We ran r2SCAN on r2SCAN+rVV10 geometries on an N atom (in C7H12HfNO; bonded to 2 C and Hf, and to Hf of the surface) of the adsorbed product of the step O-Hf(C5H5)(NMe2)2* + H2O → O-Hf(C5H5)(NMe2)(OH)* + HNMe2 (earlier: HfCp(NMe2)3 binds at O-H and loses NMe2 as HNMe2) on HfO2(001) (monoclinic, hydroxylated, bridging OH at 7.6 nm⁻²) (coverage 0.95 per nm²) (remark: the product may have lower forms) and found that its N Bader charge (ground state) is -1.25 e, its Q_Bader of N (final state, incl. core-hole charge) is -1.20 e and its adsorbate's uptake of Bader electrons in response to core ionisation (overstates the charge transfer) is 0.22. When Sn on Ga's site next to Zn on Ga's site in wurtzite GaN in P63mc (charge 0) is calculated with DFT (r2SCAN), the Bader charge on a single N atom at 1.2 Å from the defect centre is -1.58 e, the Bader charge on a single N atom at 2.2 Å from the defect centre is -1.59 e, the avg. Bader charge (2 N sites, 2.5 Å from defect center) is -1.60 e, the avg. Bader charge (2 N sites, 3.2 Å from defect center) is -1.60 e, the Bader charge on a single N atom at 3.4 Å from the defect centre is -1.60 e and the avg. Bader charge (2 Ga sites, 3.5 Å from defect center) is 1.62 e. When a surface N atom (bonded to H and 2 Si; 0.3 Å below the adsorbate-free surface's top heavy atom) beside reacted Ta(NMe2)5 (split into C8H23N4Ta (on N and Si), H (on N) and C2H6N (on Si)) on pristine β-Si3N4(0001) (coverage 0.67 per nm²) is calculated with r2SCAN on r2SCAN+rVV10 geometries (remark: the surface is metastable, as it has a lower form; other products may be lower), the N Bader charge (ground state) is -1.96 e and the Q_Bader of N (final state, incl. core-hole charge) is -1.57 e. When Ge on Al's site next to Hf on Al's site in wurtzite AlN in P63mc (charge 0, atom: N with 3 Al at 1.80 to 2.00 Å and 1 Hf at 2.00 Å, 2.0 Å from the defect) is calculated with DFT (r2SCAN), the net Bader charge on N in the ground state is -2.17 e and the Δq_Bader(N) relative to the pristine bulk is 0.24 e. When an N atom (in H3N2; bonded to H and N, and to 2 Cu of the surface) of the adsorbed product of the step N2H4 → NHNH2* + H* (N2H4 dissociates at a bond to H) on bare (100)-oriented copper surface (coverage 0.99 per nm²) is calculated with r2SCAN on r2SCAN+rVV10 geometries (remark: the product may have lower forms), the N Bader charge (ground state) is -0.84 e, the Q_Bader of N (final state, incl. core-hole charge) is -0.86 e and the adsorbate's uptake of Bader electrons in response to core ionisation (overstates the charge transfer) is 0.56. We ran r2SCAN on r2SCAN+rVV10 geometries on an N atom (in C9H24N3Zr; bonded to 2 C and Zr; accepting an H bond from O; one of 3 alike) of the adsorbed product of the step O-H* + Zr(NEtMe)4 → O-Zr(NEtMe)3* + HNEtMe on (0001)-oriented hexagonal La2O3 with a hydroxylated surface carrying 10.0 OH sites per nm² (coverage 0.83 per nm²) (remark: one of several forms of this termination; the surface is metastable, as it has a lower form; the product may have lower forms) and found that its N Bader charge (ground state) is -1.30 e and its CLS_max − CLS_min for N 1s over like atoms (initial state) is 0.16 eV. When an N atom (bonded to H and 2 C; donating an H bond to O) of intact adsorbed pyrrole on ZrO2(-111) (monoclinic, hydroxylated, bridging OH at 4.5 nm⁻²) (coverage 0.75 per nm²) is calculated with r2SCAN on r2SCAN+rVV10 geometries, the N Bader charge (ground state) is -1.39 e, the Q_Bader of N (final state, incl. core-hole charge) is -1.28 e and the adsorbate's uptake of Bader electrons in response to core ionisation (overstates the charge transfer) is 0.13. We ran r2SCAN on r2SCAN+rVV10 geometries on an N atom (bonded to N and C, and to Ge of the surface) of intact adsorbed benzotriazole on bare Ge(100), with buckled dimers (p(2×2)) (coverage 0.78 per nm²) (remark: less sure, as electrons probably drifted into a level that the hole pulls down) and found that its Q_Bader of N (final state, incl. core-hole charge) is -0.85 e and its adsorbate's uptake of Bader electrons in response to core ionisation (overstates the charge transfer) is 0.35.